Task: estimate the DFT-r2SCAN result for As_Ge (next to 4 Ge) in ordered Ge0.625Si0.375 (space group Pmm2) (1 in 20).
Answer: substitution energy E_sub 0.7 eV

Q: What does vdW-DF-cx give for Au substituting for Pt (site 2 of 8) in Pt2GeSi (space group Pm) (1 in 16) (remark: doubtful: it includes the strain energy of another functional's geometry)?
A: The substitution energy E_sub is 1.5 eV.

Task: estimate the DFT-r2SCAN result for Bi_Te (site 1 of 2) in SnGe2SeTe2 (space group Cm) (1 in 8).
Answer: substitution energy E_sub 1.0 eV

Task: estimate the DFT (LDA) result for Bi substituting for Ge in MgGeP2 (space group I-42d) (1 in 8).
Answer: substitution energy E_sub 1.9 eV

Task: estimate the DFT-PBEsol result for P_Ge (3-fold site) in SnSi2CGe2 (space group P3m1) (under -2% of biaxial strain in the (0001) plane (on the ordered crystal's own axes), 1 in 8).
Answer: substitution energy E_sub 0.0 eV

Q: What does DFT-PBE give for N_O (site 3 of 8) in silica (space group P1) (1 in 16)?
A: The substitution energy E_sub is 5.3 eV.

Q: What does AM05 give for Al_Si in cobalt orthosilicate (space group I41/amd) (1 in 4) (remark: doubtful: it includes the strain energy of another functional's geometry)?
A: The substitution energy E_sub is 0.1 eV.

Q: What does vdW-DF-C09 give for Ga substituting for Sn in TaSnS3Se (space group Pm) (1 in 4) (remark: doubtful: it includes the strain energy of another functional's geometry)?
A: The substitution energy E_sub is -0.2 eV.